DFT results

Q: What does r2SCAN+rVV10//rev-vdW-DF2 give for the reaction Ru(C6H6)(chd)(g) + 5 CH3CH2OH(g) → Ru(s) + 5 CH3CHO(g) + 6 C2H4(g) (chd: 1,3-cyclohexadiene) (remark: this method missed its lab check, putting depositions too far uphill)?
A: The electronic reaction energy is 5.42 eV, the reaction free energy with each gas at 1 bar (200 °C) is 0.39 eV, the reaction free energy with each gas at 1 bar (300 °C) is -0.50 eV and the reaction free energy with each gas at 1 bar (400 °C) is -1.39 eV.

Q: What does optB88-vdW//rev-vdW-DF2 give for the reaction Rh(EtCp)(cod)(g) + 0.9911 chd(g) → Rh(s) + 2.743 cyclo[C(CHCH3)CHCHCHCH](g) + 1.746 CH4(g) (chd: 1,3-cyclohexadiene, cod: 1,5-cyclooctadiene) (remark: this method missed its lab check, putting depositions too far uphill)?
A: The electronic reaction energy is 1.10 eV, the reaction free energy with each gas at 1 bar (200 °C) is -1.47 eV, the reaction free energy with each gas at 1 bar (300 °C) is -1.95 eV and the reaction free energy with each gas at 1 bar (400 °C) is -2.43 eV.

Q: What does optB88-vdW//rev-vdW-DF2 give for the reaction Mo((CH3)3CN)2Cl2(g) + 2 AlH3(N(CH3)3)(g) → Mo(s) + 2 AlCl(g) + 3/2 CH3C(CH2)CH3(g) + 2 N(CH3)3(g) + 2 HCN(g) + 5 H2(g) (remark: this method missed its lab check, putting depositions too far uphill)?
A: The electronic reaction energy is 6.97 eV, the reaction free energy with each gas at 1 bar (200 °C) is -0.29 eV, the reaction free energy with each gas at 1 bar (300 °C) is -1.61 eV and the reaction free energy with each gas at 1 bar (400 °C) is -2.94 eV.

Q: What does optB88-vdW//rev-vdW-DF2 give for the reaction Ir(C2H4)2(acac)(g) + 23/2 N2O(g) → Ir(s) + 2 C2H4(g) + 5 CO2(g) + 23/2 N2(g) + 7/2 H2O(g) (acac: acetylacetonate) (remark: this method missed its lab check, putting depositions too far uphill)?
A: The electronic reaction energy is -27.85 eV, the reaction free energy with each gas at 1 bar (200 °C) is -35.32 eV, the reaction free energy with each gas at 1 bar (300 °C) is -36.74 eV and the reaction free energy with each gas at 1 bar (400 °C) is -38.17 eV.